Computed values

We ran DFT-r2SCAN on the (0001) surface plane of Fe6 Ga1 (#166) and found that its surface energy is 2.2 J/m².

We ran DFT-r2SCAN on the (100) surface plane of As1 Hf2 Ni1 (#11) (treated as non-magnetic) and found that its surface energy is 1.8 J/m².